{"formula": "Mg3Cu2Mn3", "sg": "Immm, #71", "xc": "PBEsol", "mean density of states in a window of roughly ±0.2 eV centred on E_F [states/eV per atom]": 0.801, "near-E_F spin polarization [%]": -49.91, "largest local magnetic moment (spin contribution) [μ_B]": 3.431}
{"formula": "AlNi6Mn", "sg": "P4/mmm, #123", "xc": "MS1", "mean density of states in a window of roughly ±0.2 eV centred on E_F [states/eV per atom]": 0.431, "near-E_F spin polarization [%]": -3.69, "largest local magnetic moment (spin contribution) [μ_B]": 3.605}
{"formula": "Cd2Pt3Fe", "sg": "P4/mmm, #123", "case": "on the lattice of FePt3Zn2", "xc": "r²SCAN", "mean density of states in a window of roughly ±0.2 eV centred on E_F [states/eV per atom]": 0.434, "near-E_F spin polarization [%]": -42.35, "largest local magnetic moment (spin contribution) [μ_B]": 3.294}
{"formula": "Cd2SnSTe2", "sg": "P-3m1, #164", "case": "on the lattice of SnGe2STe2", "xc": "PBEsol", "mean density of states in a window of roughly ±0.2 eV centred on E_F [states/eV per atom]": 0.172}
{"formula": "In3AsSb2", "sg": "Cm", "case": "+1.6% uniaxial strain along [010]", "xc": "PBEsol", "mean density of states in a window of roughly ±0.2 eV centred on E_F [states/eV per atom]": 0.402}
{"formula": "WC-type niobium(III) nitride", "case": "+1.5% shear strain between [0001] and [11-20]", "xc": "LDA", "mean density of states in a window of roughly ±0.2 eV centred on E_F [states/eV per atom]": 0.130, "strain energy [meV per atom]": 1.844, "tangential stress [GPa]": 3.763}
{"formula": "U2Ni2In", "sg": "P4/mbm", "case": "+0.8% biaxial strain in the (001) plane", "xc": "LDA", "mean density of states in a window of roughly ±0.2 eV centred on E_F [states/eV per atom]": 2.360, "near-E_F spin polarization [%]": 69.08, "largest local magnetic moment (spin contribution) [μ_B]": 0.895}
{"formula": "Al3S4", "sg": "P-43m, #215", "xc": "r2SCAN+D4", "mean density of states in a window of roughly ±0.2 eV centred on E_F [states/eV per atom]": 0.293, "ΔE relative to C2/m [meV per atom]": 24.91}
{"formula": "NbReS4", "sg": "R3m, #160", "xc": "r2SCAN+D3(BJ)", "mean density of states in a window of roughly ±0.2 eV centred on E_F [states/eV per atom]": 0.632}
{"formula": "Ni3Pt4W2", "sg": "C2/m, #12", "xc": "HISS", "mean density of states in a window of roughly ±0.2 eV centred on E_F [states/eV per atom]": 0.335}
{"formula": "VCr2CoRh4", "sg": "I4/mmm", "case": "at 1.5 GPa", "xc": "PBEsol", "remark": "doubtful", "mean density of states in a window of roughly ±0.2 eV centred on E_F [states/eV per atom]": 1.125, "near-E_F spin polarization [%]": 26.23, "largest local magnetic moment (spin contribution) [μ_B]": 1.383}
{"formula": "AuHf3N", "sg": "Pm-3m, #221", "case": "+2% biaxial strain in the (110) plane", "xc": "HSE06", "mean density of states in a window of roughly ±0.2 eV centred on E_F [states/eV per atom]": 0.372}